{"compound": "S diffusion along the coincidence interface of Mo(001) with TiN(001)", "system": "matched at 8:9 surface cells, rotated by 45°, TiN strained by -0.7% and -0.7%", "method": "RPBE", "remark": "the same calculation in r2SCAN missed its lab check; an idealized interface", "energy of the substitutional S above the most stable state of S there [eV]": 0.00, "energy of the pair of substitutional S and a vacancy on Mo sites above the most stable state of S there [eV]": 0.09, "energy of the S interstitial or interstitialcy above the most stable state of S there [eV]": 0.48}